1. orthorhombic HfScNaO4 (space group Pmc21): r2SCAN+rVV10, averaged at 300 K mean hole mass 1.95 mₑ